full matrix elements in PBEsol, on HSE06's bands gives C$_3$Mg$_2$ [C2/m] a hole mobility from full matrix elements of 29 cm²/(V s).

full matrix elements in PBEsol, on HSE06's bands gives ZnBeTe2 [P-4m2] a hole mobility from full matrix elements of 280 cm²/(V s).

full matrix elements in PBEsol, on HSE06's bands gives AsCdLaO [P4/nmm] (carriers: holes) a hole mobility from full matrix elements of 75 cm²/(V s).

full matrix elements in PBEsol, on HSE06's bands gives Al$_2$MgN$_4$Si [Pmn2$_1$] (carriers: holes) a hole mobility from full matrix elements of 22 cm²/(V s).

full matrix elements in PBEsol, on HSE06's bands gives InAl3P4 [P-43m] (carriers: holes) a hole mobility from full matrix elements of 92 cm²/(V s).

full matrix elements in PBEsol, on HSE06's bands predicts that CdZn3S4 [P-43m] has a hole mobility from full matrix elements of 37 cm²/(V s).